With r2SCAN+SOC, we obtain for holes in calcite calcium carbonate (space group R-3c) a (S²σ/τ)_max at T = 300 K of 24 ×10¹⁰ W/(m K² s), a (S²σ/τ)_max at T = 600 K of 33 ×10¹⁰ W/(m K² s) and a (S²σ/τ)_max at T = 900 K of 32 ×10¹⁰ W/(m K² s).
Calculations on matlockite-type calcium hydride chloride (temperature: 600 K) with DFT-r2SCAN yield a phonon thermal conductivity of 2.4 W/(m K), a lattice thermal conductivity without isotope scattering of 2.5 W/(m K), a polycrystalline lattice thermal conductivity (100 nm grain size) of 2.3 W/(m K), a lattice heat diffusivity of 1.1 mm²/s, a CV/V of 2.18 MJ/(m³ K) and a Cv-weighted anharmonic phonon linewidth as % of frequency of 6.3.
Calculations on 2H-zinc selenide with DFT-r2SCAN yield a specific heat capacity at 300 K of 0.330 J/g·K.
With r2SCAN+rVV10, we obtain for Cu2HgSnTe2S2 (space group C2) a total DOS at the Fermi energy calculated with SOC of 0.001 per eV per atom.
Calculations on Hf4CN3 (space group Pm-3m) with DFT-r2SCAN yield a temperature coefficient of resistivity at 300 K of 0.42 % per K, an electrical resistivity at 77 K of 1.8 μΩ·cm, a 8 nm wire resistivity at 300 K along the best of three axes of 23 μΩ·cm, a current-weighted electron mean free path at 300 K of 6.3 nm, a Drude momentum relaxation time at 300 K of 5.9 fs and an electron thermal conductivity ke at 300 K (WF law) of 50 W/(m K).
With DFT-HSE06, we obtain for Co(CH4N2S)2(SCN)2 (space group P-1) an optical dielectric constant of 3.53, a refractive index of 1.88, a linear birefringence of 0.384, a normal-incidence reflectance below the band gap of 0.093 and an electronic polarizability of 29.5 Å³ per formula unit.
Calculations on mobile electrons in β-diplatinum silicide with r2SCAN+SOC (remark: The undoped crystal's own electrons and holes change the coefficient by 10 μV/K or more up to 10²¹ per cm³ at 300 K, up to 10²¹ at 600 K and up to 10²¹ at 900 K, and the second set's often at heavier doping and lower temperature too. Those values, of which some even have their sign reversed, hang on the overlap, and on giving electrons and holes the same relaxation time. HSE06 gives these bands no gap) yield a Seebeck coefficient S at T = 900 K and doping concentration 1e+18 cm⁻³ of 19 μV K⁻¹, a Seebeck coefficient S at T = 900 K and doping concentration 1e+19 cm⁻³ of 19 μV K⁻¹, a Seebeck coefficient S at T = 900 K and doping concentration 1e+20 cm⁻³ of 19 μV K⁻¹ and a Seebeck coefficient S at T = 900 K and doping concentration 1e+21 cm⁻³ of 18 μV K⁻¹.
Calculations on CrSiS3 (space group R-3) with r2SCAN+rVV10 (remark: without LO-TO splitting) yield a maximum zone-center phonon frequency (no LO-TO splitting) of 615 1/cm.